Simulation summary

[r2SCAN+rVV10] BaNaBO3 (C2/m, #12): formation energy = -2.79 eV/atom